Simulation summary

When Bi substituting for Te (next to 3 Ti) in a sheet of TiPtSe2Te2 (1 in 8) is calculated with DFT-PBE, the N(E) within ~0.4 eV of E_F is 0.385 states/eV per atom.
We ran DFT (LDA) on a silver-for-iron substitution (Ag_Fe) in iron diiodide [P-3m1] (dopant: Ag, 11.1%) and found that its N(E) within ~0.4 eV of E_F is 1.121 states/eV per atom, its spin polarisation of the electronic states near the Fermi level is -66.42 %, its total spin moment per cell is 32.91 μ_B and its maximum site-projected spin moment is 3.450 μ_B.
When a neutral vacant rhodium site (Va_Rh) in Rh-Pb compound RhPb2 [I4/mcm] (periodic cell with 24 atoms) is calculated with DFT-r2SCAN, the N(E) within ~0.4 eV of E_F is 0.556 states/eV per atom.
When a neutral vacant zirconium site (Va_Zr) in ZrCuSiP [P4/nmm] (periodic cell with 32 atoms) is calculated with DFT (LDA), the N(E) within ~0.4 eV of E_F is 0.259 states/eV per atom.
We ran DFT-PBE on a neutral Ru vacancy in RuPdSi4 [R-3m] (24-atom cell) (remark: doubtful) and found that its N(E) within ~0.4 eV of E_F is 0.370 states/eV per atom.
We ran optB88-vdW on zirconium titanium vanadium nitride (ZrTiVN3) [P3m1] and found that its N(E) within ~0.4 eV of E_F is 0.563 states/eV per atom.
We ran DFT-PBE on SbO [Pm-3m] and found that its N(E) within ~0.4 eV of E_F is 0.237 states/eV per atom.
We ran WC on an arsenic-for-silicon substitution (As_Si) (next to 6 Li, 1 Si and 3 Zn) in lithium zinc silicide (Li2ZnSi3) [Cm] (substitution level 1/12) and found that its N(E) within ~0.4 eV of E_F is 0.204 states/eV per atom.